We ran DFT (r2SCAN) on the (100) facet of purple plague (gold dialuminide) (half a layer of Au termination above 2 Al) and found that its work function is 4.53 eV.
We ran r2SCAN with HSE06 band edges on N_O in B₃Ca₄KO₉ (Ama2) (8c site (0.03, 0.4, 0.29)) and found that its unpaired electrons (charge +1) is 0.00, its unpaired electrons (charge 0) is 1 and its unpaired electrons (charge -1) is 0.00.
We ran r2SCAN+U on the (010) facet of MnO₆Sr₂W (P2₁/c) (O termination above O) and found that its filled surface states above valence top is 0.41 eV and its tensile surface stress averaged over directions is 0.6 N/m.
When Mo vacancy in BaMo4O8(PO4)2 (I-42m) is calculated with hybrid DFT (HSE06), the transition level above valence band (-3/-4) is 3.13 eV and the transition level below conduction band (-3/-4) is 0.08 eV.
When the (101) facet of Co₂Ge₂Y (I4/mmm) (half a layer of Y termination above Co) is calculated with DFT (r2SCAN), the surface energy is 1.81 J/m2.
When an isolated Al solute atom in hcp hafnium metal (P6₃/mmc) is calculated with DFT (r2SCAN) (remark: it replaces Hf), the heat of solution from its element is -0.66 eV, the heat of solution at saturation is 0.38 eV and the change of volume is -7.4 Å³ per solute atom.
When Siᵢ migration in gallium monophosphide (GaP) (neutral) is calculated with hybrid DFT (HSE06), the migration barrier (in all three dimensions) is 0.94 eV.
When Rhᵢ in O3-NaO₂Rh (R3̄m) is calculated with r2SCAN with HSE06 band edges, the transition level above valence band (+2/+1) is 0.70 eV, the transition level below conduction band (+2/+1) is 2.51 eV, the transition level above valence band (+1/0) is 1.85 eV, the transition level below conduction band (+1/0) is 1.37 eV, the transition level above valence band (0/-1) is 2.43 eV and the transition level below conduction band (0/-1) is 0.79 eV.
We ran hybrid DFT (HSE06) on GaInS₃ (Cmc2₁) and found that its theoretical layer band gap is 3.15 eV.
We ran r2SCAN+rVV10 on the (111̄) facet of Na₂CaP₂S₆·8H₂O (C2/c) (S termination above NaPS) and found that its theoretical gap at face is 0.53 eV.
We ran hybrid DFT (HSE06) on the (001) facet of Ba₃O₁₁Te₄ (P1̄) (Te termination above BaO₃, from the bulk band edges) and found that its ionization energy is 5.70 eV.
We ran DFT (r2SCAN) on the (100) facet of O₈SnZr₃ (P4̄3m) (2 O termination above 2 Zr and, on the other side, 2 O termination above ZrSn) and found that its mean surface energy is 1.57 J/m², its filled surface states above valence top is 0.53 eV, its empty surface states below conduction bottom is 0.98 eV and its mean tensile surface stress averaged over directions is 4.1 N/m.